N,N'-di-tert-butylacetamidine adsorbed on α-cristobalite SiO2(101) with 4.9 single silanols per nm², adsorbed without dissociation, 0.61/nm² | RPBE-D3//r2SCAN+rVV10 (remark: the same calculation in r2SCAN+rVV10 missed its lab check) | ΔE_ads (negative means binding): -1.14 eV